crystal	system	functional	length of its Si-Si bond to the surface (before the kick) [Å]	mean internal Si-H bond length of the group before the kick [Å]	initial Si-F bond length within the group [Å]	total Bader charge of the group before recoil [e]
Si(110), with one H on each top Si atom, then modified (added HF: 3.2 per nm²)	recoil ejection of SiH2F from the surface, kick along the outward normal to the group SiH2F as a whole, which has 1 Si-Si bond to the surface and whose Si lies 0.95 Å below the highest atom, 1.25 nm² cell at 0 K	r2SCAN	2.35	1.48	1.62	-0.09